wurtzite AlN in P63mc, S on N's site next to S on N's site, charge -1, spin 1/2, about Cs symmetry, nucleus: Al with 4 N at 1.86 to 1.89 Å, 4.96 Å from the atom with the most spin, mean of 2 alike | r2SCAN on HSE06 geometries | quadrupole coupling eQVzz/h of ²⁷Al: -1.75 MHz | net spin on the atom (in its Voronoi cell): 0.010 electrons